| Compound | Theory | W<sub>sep</sub> [J/m^2] | Shortest interatomic distance across the interface [angstrom] | Interface dipole [eV] |
|---|---|---|---|---|
| film of SiO<sub>2</sub>(101) (P4<sub>1</sub>2<sub>1</sub>2) on trigonal Tm<sub>2</sub>O<sub>2</sub>S(0001) | r²SCAN+rVV10 | 2.30 | 1.62 | 2.54 |